Calculated properties

When CdReO4Cl (C2/m) is calculated with r²SCAN, the hole mass (along b) is 3.3 m_e and the hole mass (along a) is 7.8 m_e. When BiScO3 (bismuth scandate) (Pcca, orthorhombic) is calculated with HSE, the computed band gap is 3.43 eV. When Ag5 Bi1 Se4 (Immm, orthorhombic) is calculated with r²SCAN shifted to the HSE06 gap + spin-orbit coupling, the refractive index at 589 nm (along a) is 3.93, the refractive index at 589 nm (along b) is 3.89 and the refractive index at 589 nm (along c) is 3.41. When Ag2 Cd1 S1 Sn1 Te3 (Cm, monoclinic) is calculated with r²SCAN+rVV10, the hydrostatic bulk modulus is 45.8 GPa. We ran r²SCAN+rVV10 on Ag1 Nb4 P2 S20 (C2/c, monoclinic) and found that its volume is 22.3 Å³/atom. When Ce1 N8 Na4 Np3 (R-3m, rhombohedral) is calculated with r²SCAN, the energy of formation is -1.12 eV/atom. We ran r²SCAN on I1 Np1 O8 P2 (P-1, triclinic) and found that its nearest neighbours (P–O) is 1.52 Å, its nearest neighbours (Np–O) is 2.12 Å and its nearest neighbours (I–O) is 2.14 Å. When Mn3 O8 Pt1 (R-3m, rhombohedral) is calculated with r²SCAN+U+rVV10 shifted to the HSE06 gap, the computed onset above band gap is 0.01 eV, the onset of direct absorption at 10 per μm is 3.25 eV, the direct absorption at 589 nm is 0.00 per μm and the efficiency of an ideal solar cell 0.5 μm thick by direct absorption is 9.6 %.